{"compound": "heavily doped InP (F-43m) with 3.12% substitution of In by Pb ([Pb] = 6.1×10²⁰ cm⁻³)", "system": "non-SOC calculation, ordered array of charge-neutral dopants, undoped r2SCAN+rVV10 cell parameters", "method": "DFT (r2SCAN)", "remark": "not checked against measurements; its carriers are neither clearly free nor bound", "band velocity relative to the undoped band's (corrected for the array's band folding, conduction band, at the level that one electron per dopant would reach)": 0.96, "spectral weight kept by the unfolded band (conduction band, at the level that one electron per dopant would reach) [%]": 85, "share of the band on Pb (conduction band, at the level that one electron per dopant would reach) [%]": 1.0, "share of the band on the replaced atom before doping (conduction band, at the level that one electron per dopant would reach) [%]": 1.9}